Simulation summary

* zinc-blende GeSi in F-43m, Si-site vanadium: DD-RSH-CAM nearest-neighbour V–Ge distance, charge state -1 2.45 angstrom, vanadium displacement from the lattice site in the -1 charge state 0.13 angstrom